Computed values

PBEsol gives a Li$_{Zn}$ center in ordered Hg$_{0.75}$Zn$_{0.25}$S$_{0.25}$Te$_{0.75}$ (space group R3m, rhombohedral) (1-in-4 replacement) a substitution energy of -0.47 eV.